First-principles data

Ta₃SeI₇ [P6₃mc, no. 186], at p = 8 GPa; PET-MAD-S 1.6+D3(BJ) (machine-learned potential); lowest zone-center optical phonon frequency (negative if imaginary): 32.62 1/cm
Tl2FeNiO4 [C2/c]; PBE+U; formation enthalpy: -1.0 eV/atom